Crystal  System  Functional  Remark  Ta incorporation energy (source: monoclinic TaON, sink: monoclinic HfO2) [eV per Ta]
slab model of the monoclinic Hf0.5Zr0.5O2 (001) surface (P21/c, free-standing, 6 cation layers)  Hf and Zr in alternate planes, 2×1 cell, bare, doped with 1 Ta for Hf and 1 N for O per 53 Å² cell, dopants in the outermost cation layer at the face with the lower vacuum level before doping  one-shot HSE06 on r2SCAN+rVV10 orbitals and geometries  not checked against measurements  -0.122